Computed values

Task: estimate the RPBE//rev-vdW-DF2 result for CH2C(O)CO* on Cu(111) (remark: the same calculation in rev-vdW-DF2 missed its lab check).
Answer: formation energy referenced to gas-phase CH4, H2O and H2 6.71 eV

Task: estimate the r²SCAN+rVV10//rev-vdW-DF2 result for Mo(cyclo[C(CH2)CHCHCHCHCH]) adsorbed on Mo(110) (remark: the same calculation in rev-vdW-DF2 missed its lab check).
Answer: formation energy relative to Mo(s), CH4(g) and H2(g) 6.11 eV